Calculated properties

HSE06 gives In impurity on the Ga site at the Au(001)/GaAs(001) interface (1.56×10¹⁴ atoms/cm²) (remark: an idealized interface; the same calculation in r2SCAN failed its lab check on Si and Ge) an n-type SBH of 0.86 eV and a Schottky barrier height for holes of 0.49 eV.
r2SCAN+rVV10 with HSE06 band edges predicts that the 1L GaSe/Cd (0001) interface (remark: this method failed a lab check: a barrier's change between two contacts, against spectra) has an n-type Schottky barrier of 0.504 eV and a p-type Schottky barrier of 2.484 eV.
r2SCAN+rVV10 with HSE06 band edges predicts that Pbcn AlTaO4(010) on P-4m2 HgCdTe2(001) [zincblende (100)] has a valence band offset E_v(AlTaO4) − E_v(HgCdTe2) of -1.99 eV and a conduction band offset E_c(AlTaO4) − E_c(HgCdTe2) of 2.56 eV.
r2SCAN+rVV10 with dielectric-dependent hybrid r2SCAN band edges predicts that P-4m2 AlGaAs2(100) [zincblende (110)] on F-43m GaAs(110) (remark: not checked against measurements) has a valence band offset E_v(AlGaAs2) − E_v(GaAs) of -0.29 eV and a conduction band offset E_c(AlGaAs2) − E_c(GaAs) of 0.22 eV. Experimentally, the interface of GaAs with Al0.5Ga0.5As has a valence band offset of 0.21 eV (in size, optical).
r2SCAN+rVV10 with HSE06 band edges gives cubic BP (110) on a cubic ZnSe (110) substrate a valence band offset E_v(BP) − E_v(ZnSe) of 0.70 eV and a conduction band offset E_c(BP) − E_c(ZnSe) of 0.31 eV.
r2SCAN with hybrid band edges gives an a-Hf0.5Nb0.5O1.37N0.59 gate dielectric on GaN (remark: a learned potential made the glass) a valence band offset E_v(GaN) − E_v(Hf0.5Nb0.5O1.37N0.59) of 0.13 eV.
r2SCAN with HSE06 band edges predicts that a film of NiSi2 on AlP (001) (remark: this method failed a lab check: a barrier's change between two contacts on one III–V crystal; this method failed a lab check: a barrier's change between two nitrides or other such compounds on Si or Ge) has an n-type Schottky barrier of 1.14 eV and a p-type Schottky barrier of 1.11 eV.
r2SCAN+rVV10 with HSE06 band edges predicts that a vertical arsenene/SnS2 heterostructure of monolayers has a conduction band offset E_c(arsenene) − E_c(SnS2) of 1.366 eV.
dielectric-dependent PBE0 predicts that an a-Sc0.9Tb0.1O1.29N0.14 gate dielectric on GaN (remark: a learned potential made the glass; 4f levels left out) has a calculated insulator band gap of 4.861 eV.
r2SCAN with HSE06 band edges gives a film of PtGe2 on H-terminated diamond (110) (remark: this method failed its lab check) an n-type Schottky barrier of 4.95 eV and a p-type Schottky barrier of 0.35 eV.
r2SCAN+rVV10 with HSE06 band edges gives tetragonal AlGaAs2 (100) [zincblende (110)] on a monoclinic BaTi2O5 (10-1) substrate a valence band offset E_v(AlGaAs2) − E_v(BaTi2O5) of 2.98 eV and a conduction band offset E_c(AlGaAs2) − E_c(BaTi2O5) of 1.16 eV.
r2SCAN+rVV10 gives the interface between Pt3Sn (111) and Si2N2O (010) (remark: this method failed its lab check) a W_sep of 2.03 J/m2, a work of adhesion (lesser of the work of separation and twice the metal surface energy) of 2.03 J/m2 and a wetting angle of 79 °.
r2SCAN+rVV10 predicts that marcasite-type NiSb2 (101) grown on orthorhombic BaZnOS (110) (remark: this method failed a lab check: work of separation) has a W_sep of 1.05 J/m2.
r2SCAN+rVV10 predicts that the interface between TiN (001) and Ta2O5 (100) has an interlayer distance at the interface of 2.07 angstrom.
r2SCAN gives LaSn3 on c-BN(001) an interfacial energy of 3.15 J/m2.
HSE06 predicts that Ga in place of Al or In at the interface of In0.5Al0.5As on InP(001) (1.43×10¹⁴ per cm²) has an E(solute at interface) − E(solute in bulk InP) of -0.03 eV, an E(solute at interface) − E(solute in bulk In0.5Al0.5As) of -0.05 eV, an E(dopant in In0.5Al0.5As) − E(dopant in InP) of 0.03 eV and a change in the band discontinuities ΔE_v and ΔE_c (In0.5Al0.5As minus InP) of 0.00 eV.